Within GGA-PBEsol, Ge (space group P43212) is found to have a lowest Γ-point phonon frequency excluding acoustic modes (imaginary reported as negative) of 48.43 cm^-1.

Al2CO (space group P-6m2, No. 187) (at 3 GPa) was studied in r²SCAN, where its lowest Γ-point phonon frequency excluding acoustic modes (imaginary reported as negative) equals 330.8 cm^-1.